DFT results

Crystal; Symmetry; Functional; Magnetization M [Bohr magnetons per atom]
Ba2AgO3; #71; PBEsol; 0.00
ZnNi4O5; R-3m; r2SCAN+U; 0.00